At the r²SCAN level, FeAl2Ge (Immm) shows a magnetization M of 0.00 μB/atom.